Computed values

* amorphous HfO2 with 10.0 HCl nm⁻² adsorbed on the clean surface, surface area of 1.20 nm² per cell: r2SCAN+rVV10 (remark: a rebuilt layer, which a real surface needn't reach; one patch of a glass that a learned potential made) average Bader charge before modification on lifted surface Hf bonded to 6 added Cl 2.67 e, post-modification mean Bader charge, lifted surface Hf bonded to 6 added Cl 2.46 e